Calculated properties

| crystal | case | method | remark | result |
|---|---|---|---|---|
| nickel at a Σ3 (112)[1-10] symmetrical tilt grain boundary in face-centered cubic rhodium | Rh-site substitution, solute areal density 1.41 nm⁻² | r²SCAN | - | nearest-neighbor Ni-Rh distance (shortest) 2.55 angstrom; Bader charge on the nickel solute 0.21 e; Δδ<sub>n</sub> (normal expansion, relative to clean GB) -0.03 angstrom |
| amorphous Al<sub>2</sub>O<sub>3</sub> film on amorphous InGaZn<sub>4</sub>O<sub>7</sub> | O atom (bonded to 3 Al at 1.74 to 1.96 Å; 2.8 Å from the defect's centre; 2.2 Å into the amorphous Al2O3 from the interface) at an O vacancy with added S (charge 0; 0.1 Å into the amorphous Al2O3 from the interface) in a stack | r2SCAN ΔSCF on HSE06 geometries | atoms' shifts narrowly missed their lab check; one small model of the interface; includes a wider rearrangement of the stack | O 1s XPS peak shift toward higher binding energy from the average position inside the amorphous Al<sub>2</sub>O<sub>3</sub> before the defect is introduced -0.77 eV |
| cubic GaAs | Zn<sub>Ga</sub>-V<sub>As</sub> associate, in the q = 0 charge state | r²SCAN | the vacancy's electrons may be shared out unevenly | ⟨q<sub>Bader</sub>⟩ over 3 Ga atoms at 4.9 Å from the defect centre 0.66 e; ⟨q<sub>Bader</sub>⟩ over 2 As atoms at 5.2 Å from the defect centre -0.67 e |
| InGaZnO<sub>4</sub> in the amorphous state | O atom (bonded to 2 In and 2 Zn; 3.68 Å from the defect) at an O vacancy with one H 3.5 Å away (charge -1; as H on metal; the missing O was bonded to 3 In and 1 Zn; the metals nearest to the vacant site are Zn at 1.5 Å, Zn at 1.7 Å, Zn at 1.8 Å, Zn at 2.4 Å and Zn at 3.2 Å) | HSE06 on r2SCAN geometries | such values missed their lab check; a learned potential made the glass; metals trap two of the electrons, and in HSE06 such forms are almost never as stable as charge +1; includes a lasting rearrangement of the glass | NQCC C_Q for ¹⁷O 2.93 MHz |
| adatom of H on free-standing monolayer ZrNCl (β) | - | dielectric-dependent range-separated hybrid r2SCAN | - | lowest-energy charge state for a mid-gap Fermi level 1 e; maximum stable charge state 1 e; stable charge state, min. -1 e |
| gaseous GaMe2(NC4H8) | name: dimethyl(pyrrolidino)gallium | binary-encounter-Bethe (BEB) theory on Hartree-Fock orbitals with an ωB97M-V threshold | this method missed its lab check | maximum total electron-impact ionization cross section 21.2 Å² |
| iridium(111) carrying a quarter monolayer of oxygen in fcc hollows, (2×2) | band of the bend of CH bonded to two C and Ru (the 3rd highest in wavenumber of 7 such; one mode per cell) at the reacting site after the step RuCp2 → C10H9Ru* + H* (RuCp2 dissociates at a C-H bond of a ring), slab model with a cell area of 1.0 nm² | PBEsol | not checked against measurements; the product may have lower forms | I<sub>IR</sub> per cell (E ⊥ surface) 0.0 km/mol |
| H<sub>3</sub>O⁺-mediated Si–O bond hydrolysis in Si(OH)F<sub>2</sub>–OSiH<sub>3</sub> (SiO<sub>2</sub> cluster model) in aqueous solution | 2 extra explicit H2O, [etchant] = 1 M, associative pathway | DLPNO-CCSD(T)/CBS//B3LYP-D4 plus ωB97M-V/SMD solvation | this method missed its lab check; the change with temperature is unreliable; probably too high, as the hydronium must stay beside the bond | log10 of the pseudo-first-order Eyring rate constant per bond in s⁻¹ at 80 °C and 1 mol/L etchant -1.1; log10 of the pseudo-first-order Eyring rate constant per bond in s⁻¹ at 160 °C and 1 mol/L etchant -0.3 |